First-principles data

cubic Y₂O₃ (Ia-3, cubic), substitutional Ca impurity at the Y site, charge 0, spin 1/2, on the Y site with 6 O at a mean 2.28 Å, about C1 symmetry, nucleus: Ca with 6 O at 2.29 to 2.52 Å, part of the defect, 2.52 Å from the atom with the most spin / r2SCAN on HSE06 geometries (remark: a lower, rearranged state exists; the isotropic part lacks core polarization) / ⁴³Ca Fermi-contact hyperfine constant: 1.50 MHz / anisotropic ⁴³Ca hyperfine constant b (A∥ = a + 2b): -0.57 MHz
monoclinic Ga₂O₃, defect pair of a substitutional Ca impurity at the Ga site and an O vacancy, charge +2, spin 1/2, on the Ga site with 4 O at a mean 1.84 Å and the O site with 3 Ga at a mean 1.91 Å, about C1 symmetry, nucleus: Ca with 5 O at 2.10 to 2.71 Å, part of the defect, 2.34 Å from the atom with the most spin / DD-PBE0 on HSE06 geometries (remark: the isotropic part lacks core polarization) / ⁴³Ca Fermi-contact hyperfine constant: 3.12 MHz / anisotropic ⁴³Ca hyperfine constant b (A∥ = a + 2b): -0.15 MHz
wurtzite AlN, defect pair of a substitutional Ca impurity at the Al site and a substitutional Mg impurity at the Al site, charge -1, spin 1/2, about Cs symmetry, nucleus: Ca with 5 N at 2.18 to 2.89 Å, part of the defect, 2.19 Å from the atom with the most spin / PBEsol on HSE06 geometries (remark: the isotropic part lacks core polarization) / ⁴³Ca Fermi-contact hyperfine constant: 0.48 MHz / anisotropic ⁴³Ca hyperfine constant b (A∥ = a + 2b): -8.52 MHz